(11-20) ordered In<sub>0.4</sub>Ga<sub>0.6</sub>As surface (space group R3m), 8.2 Å film by LDA -> electron affinity 4.02 eV
bismuth oxysulfide (Bi<sub>2</sub>O<sub>2</sub>S) (space group I4/mmm), (100)-oriented surface, 7.6 Å film by PBE+D3 -> electron affinity 3.54 eV
cesium strontium bromide (CsSrBr<sub>3</sub>) (space group Pnma), (100)-oriented surface, 8.4 Å film by LDA -> electron affinity 2.76 eV
potassium tetrafluoroaluminate (KAlF<sub>4</sub>), slab model of the (100) surface, about 7 Å thick (on the ordered crystal's own axes), with H for the outermost F by PBE+D4 -> electron affinity 1.62 eV